Compound, Space group, Method, Mean density of states in a window of roughly ±0.2 eV centred on E_F [states/eV per atom], avg. Fermi velocity v_F [10⁵ m/s]
LaHg2, P6/mmm, LAK, 0.673, 5.568